Computed values

gaseous In(SH)3, name: tris(sulfanyl)indium by ωB97X-D3(BJ) => central atom–ligand distance d(In–S) 2.357 angstrom, ∠S–In–S 120 degrees
Ag in fcc Cu (at the Σ3 (112)[11̄0] STGB), sitting substitutionally on Cu positions, solute excess counted as 3.19 solute atoms per nm² by PBEsol + Landauer transport (remark: the same calculation in r2SCAN missed its lab check on pure metals' clean boundaries; may not be converged) => segregation-induced change in GB specific resistance 0.037 fΩ m², areal resistance 0.141 fΩ m², mean probability of electron backscattering at the interface 13.8 %, Landauer conductance per unit area 0.9732 ×10¹⁵ S/m²
orthorhombic TiSi (Pnma), C bound to the Si vacancy, C surrounded by 7 Ti and 2 Si, including the cost of creating the vacancy, relative to C in diamond and pure elemental Si by RPBE on rescaled r2SCAN geometries (remark: not checked against measurements) => E_sol (no ZPE) 1.99 eV
clean (111) surface of platinum, reaction MoO2Cl2 → MoO2Cl* + Cl* at a full inhibitor layer of butanethiol (bound by BuSH → C4H9S* + ½ H2; 5.4 per nm²), 1.67 nm² surface unit cell, gas-phase pressure of 10 Pa by transition-state theory on rev-vdW-DF2//r2SCAN+rVV10 (remark: not checked against measurements; from a constrained structure, not a true saddle; the product can fall back, so it assumes a further step that takes 1 s; the top may be a constrained point on the way into the layer; with estimated vibrations) => log10(r_net / s⁻¹) per site at 250 °C, competing reactions neglected -23.5, log10(r_net / s⁻¹) per site at 400 °C, competing reactions neglected -21.1, log10(r_net / s⁻¹) per site at 550 °C, competing reactions neglected -19.6